Formula, Space group, Functional, Result
Cs11Sb3O13, Pm, r²SCAN, volume 29 Å³ per atom
Nb2LaO6, Pmma, r2SCANh, largest atomic moment 0.12 μB; magnetisation 0.05 T
Mg9Ni6Ga4O21, P1, HSE, calculated band gap 4.7 eV
Al4SbSiTe3, P3m1, r2SCAN+D4, shear modulus 17 GPa; Young's modulus 43 GPa